First-principles data

At the LAK level, tetragonal NaMnAs (space group No. 129) shows a computed E_g,dir − E_g (LAK) of 0.44 eV.
According to LAK, monoclinic RuOsTe4 (space group No. 10) has a computed E_g,dir − E_g (LAK) of 0.48 eV.
At the LAK level, triclinic NaMoS2 (space group No. 2) shows a computed E_g,dir − E_g (LAK) of 0.02 eV.
According to LAK, orthorhombic Ba2YInSe5 (space group No. 36) has a computed E_g,dir − E_g (LAK) of 0.00 eV.